DFT results

With PBEsol, we obtain for V6Ga2C in P4/mmm a stiffness matrix element C33 of 296.4 GPa, a stiffness matrix element C44 of 120.3 GPa, a Poisson's ratio (Voigt–Reuss–Hill average) of 0.312, a vL (polycrystal) of 6.824 km/s, an aggregate shear-wave velocity VS of 3.570 km/s and an elastic Debye temperature θD of 512.9 K.

Calculations on CaZnOS in P63mc with PBEsol yield a stiffness matrix element C33 of 106.8 GPa, a stiffness matrix element C44 of 34.16 GPa, a Poisson's ratio (Voigt–Reuss–Hill average) of 0.300, a vL (polycrystal) of 5.779 km/s, an aggregate shear-wave velocity VS of 3.091 km/s and an elastic Debye temperature θD of 399.8 K.

Calculations on TiAl8 in I4/mmm, #139 with PBEsol yield a stiffness matrix element C33 of 146.8 GPa, a stiffness matrix element C44 of 26.78 GPa, a Poisson's ratio (Voigt–Reuss–Hill average) of 0.399, a vL (polycrystal) of 6.269 km/s, an aggregate shear-wave velocity VS of 2.565 km/s and an elastic Debye temperature θD of 342.7 K.

With PBEsol, we obtain for NbNiAs in P-62m a stiffness matrix element C33 of 253.4 GPa, a stiffness matrix element C44 of 96.54 GPa, a Poisson's ratio (Voigt–Reuss–Hill average) of 0.337, a vL (polycrystal) of 5.830 km/s, an aggregate shear-wave velocity VS of 2.892 km/s and an elastic Debye temperature θD of 401.7 K.

Calculations on La3CuN3 in P4/mmm, #123 with r2SCAN yield a stiffness matrix element C33 of 271.4 GPa, a stiffness matrix element C44 of 49.14 GPa, a Poisson's ratio (Voigt–Reuss–Hill average) of 0.278, a vL (polycrystal) of 5.418 km/s, an aggregate shear-wave velocity VS of 3.006 km/s and an elastic Debye temperature θD of 382.2 K.

With r2SCAN, we obtain for ordered In0.5Al0.5S in R-3m, #166 a stiffness matrix element C33 of 121.2 GPa, a stiffness matrix element C44 of 12.85 GPa, a Poisson's ratio (Voigt–Reuss–Hill average) of 0.326, a vL (polycrystal) of 4.772 km/s, an aggregate shear-wave velocity VS of 2.426 km/s and an elastic Debye temperature θD of 296.3 K.

With PBEsol, we obtain for TiGeO4 in I-4, #82 a stiffness matrix element C33 of 39.90 GPa, a stiffness matrix element C44 of 4.16 GPa, a Poisson's ratio (Voigt–Reuss–Hill average) of 0.155, a vL (polycrystal) of 3.056 km/s and an elastic Debye temperature θD of 232.8 K.

Calculations on BaTa4C6 in P4/mmm, #123 with r2SCAN yield a stiffness matrix element C33 of 274.3 GPa, a stiffness matrix element C44 of 47.82 GPa, a Poisson's ratio (Voigt–Reuss–Hill average) of 0.363, a vL (polycrystal) of 5.146 km/s, an aggregate shear-wave velocity VS of 2.385 km/s and an elastic Debye temperature θD of 323.3 K.

With PBEsol, we obtain for Ti2N2Se in P63/mmc, #194 (using the Hf2N2Se cell parameters) a stiffness matrix element C33 of 93.23 GPa, a stiffness matrix element C44 of 27.98 GPa, a Poisson's ratio (Voigt–Reuss–Hill average) of 0.279, a vL (polycrystal) of 4.850 km/s, an aggregate shear-wave velocity VS of 2.687 km/s and an elastic Debye temperature θD of 365.0 K.

With r2SCAN, we obtain for Sc4PtNi2In in R-3m a stiffness matrix element C33 of 173.3 GPa, a stiffness matrix element C44 of 29.75 GPa, a Poisson's ratio (Voigt–Reuss–Hill average) of 0.353, a vL (polycrystal) of 4.732 km/s, an aggregate shear-wave velocity VS of 2.253 km/s and an elastic Debye temperature θD of 288.5 K.

Calculations on ZrTi4S10 in P-3m1 with r2SCAN+D3(BJ) yield a stiffness matrix element C33 of 44.25 GPa, a stiffness matrix element C44 of 13.65 GPa and a Poisson's ratio (Voigt–Reuss–Hill average) of 0.210.

With PBEsol, we obtain for Cs2LiRhF6 in P-3m1, #164 a stiffness matrix element C33 of 65.65 GPa, a stiffness matrix element C44 of 4.34 GPa, a Poisson's ratio (Voigt–Reuss–Hill average) of 0.336, a vL (polycrystal) of 2.871 km/s, an aggregate shear-wave velocity VS of 1.425 km/s and an elastic Debye temperature θD of 185.6 K.

With PBEsol, we obtain for Sc4AgNi2Li in R-3m, #166 a stiffness matrix element C33 of 128.7 GPa, a stiffness matrix element C44 of 34.23 GPa, a Poisson's ratio (Voigt–Reuss–Hill average) of 0.333, a vL (polycrystal) of 5.128 km/s, an aggregate shear-wave velocity VS of 2.564 km/s and an elastic Debye temperature θD of 333.1 K.

With HSE12s, we obtain for TiCuSi in P63/mmc, #194 a stiffness matrix element C33 of 231.1 GPa, a stiffness matrix element C44 of 90.75 GPa, a Poisson's ratio (Voigt–Reuss–Hill average) of 0.264, a vL (polycrystal) of 6.961 km/s, an aggregate shear-wave velocity VS of 3.941 km/s and an elastic Debye temperature θD of 547.5 K.

With r2SCAN, we obtain for V2MoGe2 in P4/mbm, #127 a stiffness matrix element C33 of 260.3 GPa, a stiffness matrix element C44 of 115.9 GPa, a Poisson's ratio (Voigt–Reuss–Hill average) of 0.286, a vL (polycrystal) of 6.348 km/s, an aggregate shear-wave velocity VS of 3.472 km/s and an elastic Debye temperature θD of 474.3 K.

With PBEsol, we obtain for Ba2Ag2Pd2Sb3 in I-4m2 a stiffness matrix element C33 of 101.0 GPa, a stiffness matrix element C44 of 24.87 GPa, a Poisson's ratio (Voigt–Reuss–Hill average) of 0.312, a vL (polycrystal) of 3.605 km/s, an aggregate shear-wave velocity VS of 1.884 km/s and an elastic Debye temperature θD of 210.9 K.

Calculations on MgPd3 in P63/mmc with PBEsol yield a stiffness matrix element C33 of 240.2 GPa, a stiffness matrix element C44 of 35.65 GPa, a Poisson's ratio (Voigt–Reuss–Hill average) of 0.387, a vL (polycrystal) of 4.557 km/s, an aggregate shear-wave velocity VS of 1.960 km/s and an elastic Debye temperature θD of 267.6 K.

Calculations on Ba2PtIrSb2 in P-6m2, #187 with PBEsol yield a stiffness matrix element C33 of 73.44 GPa, a stiffness matrix element C44 of 22.39 GPa, a Poisson's ratio (Voigt–Reuss–Hill average) of 0.354, a vL (polycrystal) of 3.339 km/s, an aggregate shear-wave velocity VS of 1.589 km/s and an elastic Debye temperature θD of 174.1 K.

Calculations on Zn4AlGaO7 in P63/mmc, #194 with PBEsol yield a stiffness matrix element C33 of 289.9 GPa, a stiffness matrix element C44 of 45.88 GPa, a Poisson's ratio (Voigt–Reuss–Hill average) of 0.369, a vL (polycrystal) of 6.539 km/s, an aggregate shear-wave velocity VS of 2.982 km/s and an elastic Debye temperature θD of 449.8 K.

Calculations on GaBP2 in R3m, #160 with PBEsol yield a stiffness matrix element C33 of 281.6 GPa, a stiffness matrix element C44 of 67.95 GPa, a Poisson's ratio (Voigt–Reuss–Hill average) of 0.218, a theoretical Vickers hardness (Hv, empirical model) of 11.72 GPa, a vL (polycrystal) of 7.535 km/s and an aggregate shear-wave velocity VS of 4.527 km/s.

With PBEsol, we obtain for Ba2TiSnO6 in P4/mmm, #123 (using the Ba2ZrSnO6 cell parameters) a stiffness matrix element C33 of 211.9 GPa, a stiffness matrix element C44 of 92.33 GPa, a Poisson's ratio (Voigt–Reuss–Hill average) of 0.204, a vL (polycrystal) of 5.985 km/s, an aggregate shear-wave velocity VS of 3.650 km/s and an elastic Debye temperature θD of 494.1 K.

With r2SCAN, we obtain for Tl4SiC4 in P63mc, #186 a stiffness matrix element C33 of 109.3 GPa, a stiffness matrix element C44 of 20.87 GPa, a Poisson's ratio (Voigt–Reuss–Hill average) of 0.350, a vL (polycrystal) of 3.495 km/s, an aggregate shear-wave velocity VS of 1.678 km/s and an elastic Debye temperature θD of 216.8 K.

Calculations on Ta2GeSeTe in P3m1, #156 with r2SCAN+D3(BJ) yield a stiffness matrix element C33 of 67.24 GPa, a stiffness matrix element C44 of 16.86 GPa and a Poisson's ratio (Voigt–Reuss–Hill average) of 0.265.

With r2SCAN, we obtain for Mg2Pt9Au in P4/mmm a stiffness matrix element C33 of 285.2 GPa, a stiffness matrix element C44 of 75.55 GPa, a Poisson's ratio (Voigt–Reuss–Hill average) of 0.358, a vL (polycrystal) of 4.133 km/s, an aggregate shear-wave velocity VS of 1.944 km/s and an elastic Debye temperature θD of 262.0 K.